Ti2N2IBr [P2/c]; r2SCAN+rVV10; formation energy from the elements: -1.5 eV/atom
RbPdCl₃ [Pm-3m, #221]; r2SCAN+rVV10; formation energy from the elements: -1.4 eV/atom